First-principles data

1. cubic ScNi$_{4}$Au [F$\bar{4}$3m, cubic]: r²SCAN mean atomic spin moment of nickel including its induced spin density 0.31 μ_B
2. orthorhombic Rb$_{2}$CuClF$_{3}$ [Aea2, orthorhombic]: r2SCAN+U mean atomic spin moment of copper including its induced spin density 1 μ_B
3. rhombohedral CaV(CO$_{3}$)$_{2}$ [R$\bar{3}$, rhombohedral]: r2SCAN+U mean atomic spin moment of vanadium including its induced spin density 3 μ_B
4. triclinic MnVWO$_{6}$ [P$\bar{1}$, triclinic]: r2SCAN+U mean atomic spin moment of vanadium including its induced spin density 1 μ_B
5. tetragonal NbRu: r²SCAN mean atomic spin moment of ruthenium including its induced spin density 0.42 μ_B
6. orthorhombic Ba$_{2}$MnS$_{3}$ [Cmcm, orthorhombic]: r²SCAN mean atomic spin moment of manganese including its induced spin density 4.91 μ_B
7. rhombohedral BaMnF$_{6}$ [R$\bar{3}$, rhombohedral]: r2SCAN+U mean atomic spin moment of manganese including its induced spin density 3 μ_B
8. monoclinic K$_{3}$Ba$_{2}$RuO$_{6}$ [C2/m, monoclinic]: r²SCAN mean atomic spin moment of ruthenium including its induced spin density 3 μ_B
9. triclinic MnSb$_{2}$F$_{12}$ [P$\bar{1}$, triclinic]: r2SCAN+U+rVV10 mean atomic spin moment of manganese including its induced spin density 5 μ_B
10. CsF6RbTc [P-31c, no. 163]: r²SCAN mean atomic spin moment of technetium including its induced spin density 3 μ_B
11. Nb5VRh2 [P-4m2]: r²SCAN mean atomic spin moment of vanadium including its induced spin density 0.51 μ_B
12. tetragonal BaMn$_{2}$Sb$_{2}$ [I4/mmm, tetragonal]: r²SCAN mean atomic spin moment of manganese including its induced spin density 4.59 μ_B
13. monoclinic Na$_{2}$Cu(CO$_{3}$)(SO$_{4}$) [P2$_{1}$/m, monoclinic]: r2SCAN+U mean atomic spin moment of copper including its induced spin density 1 μ_B
14. trigonal Ba$_{3}$CaOs$_{2}$O$_{9}$ [P$\bar{3}$m1, trigonal]: r²SCAN mean atomic spin moment of osmium including its induced spin density 2.46 μ_B
15. cubic MnF$_{3}$ [Pm$\bar{3}$m, cubic]: r²SCAN mean atomic spin moment of manganese including its induced spin density 3.99 μ_B
16. cubic Co$_{2}$MnSe$_{4}$ [Fd$\bar{3}$m, cubic]: r²SCAN mean atomic spin moment of manganese including its induced spin density 4.87 μ_B